Computed values

LiAg2InCl6 (R3, No. 146) (on the lattice of LiAg2BiCl6) was studied in DFT (PBEsol) (remark: doubtful), where its harmonic average of the effective mass of holes over crystal directions equals 2.428 m_0. Within hybrid DFT (HSE06), AuSn4InSb4 (P2, No. 3) (at 3 GPa) is found to have a DOS near E_F (about ±0.2 eV) of 0.416 states/eV per atom. GeO (Cmce, No. 64) was studied in DFT (r2SCAN), where its calculated energy band gap equals 2.26 eV. Within SevenNet-0 (machine-learned potential), NpF3 (P6_3/mmc, No. 194) is found to have an elastic constant C44 of 19.05 GPa and a VRH Poisson's ratio of 0.424.